Simulation summary

| Crystal | Space group | Case | Theory | Remark | Result |
|---|---|---|---|---|---|
| Co2Hf3Ge4 | C2/m | (010) surface, 7.9 Å film | HSEsol | doubtful: it includes the strain energy of another functional's geometry | surface energy σ 1.46 J m⁻² |
| PdRh2Se4 | Fd-3m | - | WC | - | DOS near E$_{F}$ (about ±0.4 eV) 0.528 states/eV per atom |
| PdAl | P213 | Ge substituting for Al, 1 in 16 | HSE06 | doubtful: it includes the strain energy of another functional's geometry | energy of substitution 0.81 eV |
| MgNi$_{2}$ | Fd$\bar{3}$m, No. 227 | substitutional cobalt impurity at the nickel site (Co$_{Ni}$), substitution level 1/16 | HSE06 | doubtful | energy of substitution -2.96 eV |
| Hf4TiC2N3 | Immm | P substituting for C, 1 in 6 | HSE06 | - | DOS near E$_{F}$ (about ±0.4 eV) 0.266 states/eV per atom |
| ordered Hf$_{0.25}$Ti$_{0.75}$Si | Pmc2$_{1}$, No. 26 | - | r2SCAN | - | DOS near E$_{F}$ (about ±0.4 eV) 0.353 states/eV per atom |
| PdCu$_{3}$Au | Cm, No. 8 | - | EAM (force field) | - | average volume per atom 13.6 Å^3/atom |
| LaRhPdIn$_{2}$ | P4/nmm, No. 129 | - | vdW-DF3-opt1 | doubtful: it includes the strain energy of another functional's geometry | formation energy from the elements -0.61 eV atom⁻¹ |
| Li2ThBr6 | P-31m | - | rVV10 | - | min. optical phonon freq. at Γ (imag. as negative) 42.11 cm^-1 |
| Sc$_{2}$O | I4$_{1}$/amd, No. 141 | (100)-oriented surface, film thickness 10.9 Å | HSE12s | - | DOS near E$_{F}$ (about ±0.2 eV) 0.500 states/eV per atom |
| Ti$_{7}$Fe$_{5}$Co | Cm, No. 8 | - | PBEsol | - | DOS near E$_{F}$ (about ±0.4 eV) 1.159 states/eV per atom; spin polarization around the Fermi energy -8.06 %; maximum spin magnetic moment on a single atom 1.247 μB; energy of mixing ΔE$_{mix}$ (reference states: Ti$_{7}$Co$_{6}$ and Ti$_{7}$Fe$_{6}$, both in space group R$\bar{3}$m) 8.398 meV per atom |
| Ba$_{2}$AuCu$_{3}$As$_{4}$ | C222, No. 21 | substitutional tin impurity at the arsenic site (Sn$_{As}$) (site 1 of 3), substitution level 1/12 | HSE06 | - | DOS near E$_{F}$ (about ±0.4 eV) 0.290 states/eV per atom |
| HgZn$_{2}$SeTe$_{2}$ | Cm, No. 8 | substitutional iodine impurity at the tellurium site (I$_{Te}$) (site 3 of 4), with 25% iodine | r2SCAN | - | lattice parameter along the a axis 22.46 Å; b lattice parameter 4.369 Å; cell length c 7.839 Å; average nearest-neighbor distance at the 4-coordinate dopant site 3.045 Å; change in average atomic volume 5.276 % |
| ordered W$_{0.5}$Mo$_{0.5}$Se$_{2}$ | P$\bar{6}$m2, No. 187 | neutral molybdenum self-interstitial (Mo$_{i}$), 24-site supercell, all Δμ = 0 relative to the elemental phases | MS1 | doubtful: it includes the strain energy of another functional's geometry | formation energy 4.34 eV |
| AlIn$_{2}$Ga$_{3}$As$_{2}$Sb$_{4}$ | C222, No. 21 | - | LDA | - | theoretical VBM–CBM gap 0.00 eV |
| CdZnSSe | P-4m2 | - | r2SCAN | - | lattice parameter along the a axis 4.056 Å; cell length c 11.65 Å |